First-principles data

According to GGA-PBEsol, SrZnOTe (#186) (temperature: 300) has a lattice thermal conductivity along c at 300 K by the Boltzmann equation in PBEsol of 1.96 W/(m K).